Compound & Space group & Functional & Conduction-band effective mass [m_0] \\
\hline
TiS3 & P21/m & HSE06 with spin-orbit coupling where it matters, over all directions & 0.80 \\
rhombohedral zinc fluorogermanate & R-3, rhombohedral & HSE06 with spin-orbit coupling where it matters, over all directions & 0.54 \\